SrNb6Sn6 intermetallic (P6/mmm), neutral V_Sn defect (site 2 of 3), vs. pure elements, 26 atoms/cell by optB88-vdW (remark: doubtful: it includes the strain energy of another functional's geometry) → E_f 3.39 eV
BaNi3 intermetallic (P6_3/mmc), Sr_Ba defect, 1 out of 8 by PET-OMAD-S (machine-learned potential) → substitutional energy -0.11 eV
LaAg5Zn7 intermetallic (C2), neutral V_Zn defect (next to 4 Ag, 2 La and 6 Zn), supercell of 26 atoms by HISS → density of states N(E) averaged over approximately E_F ± 0.4 eV 0.309 states/eV per atom
Rh8Co intermetallic (I4/mmm), (001) face, 7.5 Å slab by LDA (remark: not the ground state; doubtful: it includes the strain energy of another functional's geometry) → surface energy γ 3.17 J/m²